Simulation summary

Calculations on a bilayer of HfSSe (S-Hf-Se from the bottom) sliding from AbC AcB to AbC BaC stacking (stacking notation starts at the bottom, capitals mark anions) with r2SCAN+rVV10 (remark: not checked against measurements) yield a magnitude of the electrostatic potential step across a lone HfSSe layer on this lattice of 0.055 V, a change in the electrostatic potential step (top vacuum minus bottom vacuum) of -79.5 mV, a switchable vertical polarization in 2D (half the absolute difference in areal dipole density between the two states) of 0.352 pC/m, an interlayer binding energy per area in AbC BaC stacking of 16.43 meV Å⁻², an energy barrier for layer sliding, leaving AbC BaC stacking of 13.80 meV per unit cell and an area-normalized sliding barrier from AbC BaC stacking of 1.172 meV Å⁻².